Simulation summary

compound, system, functional, remark, result
Hf0.5Zr0.5O2 on Si(001) with an interfacial SiO2 layer, O atom (bonded to 1 Si at 1.62 Å and 2 Hf at 2.08 to 2.28 Å; 0.5 Å into the amorphous SiO2 from the SiO2/Hf0.5Zr0.5O2 interface nearest the channel's lower face) in a stack, r²SCAN ΔSCF on HSE06 geometries, atoms' shifts narrowly missed their lab check; one small model of the interface, ΔBE(O 1s) vs. the interior mean of the a-SiO2 on the channel's top surface -0.22 eV
SiO2 on 4H-SiC(11-20), O atom (bonded to 2 Si at 1.61 Å with an angle of 126°; 5.4 Å into the amorphous SiO2 from the interface) in a stack, PBEsol ΔSCF on HSE06 geometries, atoms' shifts narrowly missed their lab check; one small model of the interface, O 1s CLS vs. mean BE inside a-SiO2 0.00 eV; initial-state O 1s core-level shift with respect to the average line position inside the a-SiO2 -0.02 eV; final-state term of ΔE_B(O 1s) relative to the mean line inside the a-SiO2 0.02 eV
a-InGaZnO4, "O atom (neighbours Ga at 1.85 Å (which has 4 O), Zn at 2.05 Å (4 O), Zn at 2.13 Å (5 O), In at 2.15 Å (5 O); 3.01 Å from the defect) at an O vacancy (charge 0; the missing O was bonded to 1 In, 1 Ga and 1 Zn; nearest metals Ga at 1.8 Å, In at 2.1 Å, Zn at 2.4 Å, Ga at 2.8 Å and Ga at 3.2 Å)", HSE06 ΔSCF on r²SCAN geometries, not checked against measurements; a learned potential made the glass; it may ionize in a larger cell, O 1s XPS binding energy shift vs. the mean over O atoms in the defect-free film 0.25 eV
amorphous In3GaZn2O8 capped with amorphous Al2O3, "O atom (bonded to 1 Ga at 1.81 Å, 1 Zn at 1.87 Å and 1 In at 2.15 Å; 4.9 Å from the defect's centre; 1.8 Å into the amorphous In3GaZn2O8 from the interface) at an O vacancy (charge 0; 0.1 Å into the amorphous In3GaZn2O8 from the interface) in a stack", PBEsol ΔSCF on HSE06 geometries, atoms' shifts narrowly missed their lab check; one small model of the interface; not converged with the cell's size, "O 1s binding energy shift relative to the average inside the defect-free amorphous In3GaZn2O8 -0.65 eV; O 1s ΔBE (initial-state part, ref. mean BE inside a-In3GaZn2O8 without the defect) -1.00 eV; O 1s final-state shift, referenced to the mean peak position in the interior of the pristine amorphous In3GaZn2O8 0.35 eV"